DFT results

formula & symmetry & system & functional & average DOS within approximately ±0.2 eV of the Fermi level [states/eV per atom] \\
\hline
orthorhombic CuSbS & Pmn2_1 & - & HSE06 & 0.264 \\
monoclinic NiPtBi3 & P2_1/m & under 2 GPa & PBEsol & 0.493 \\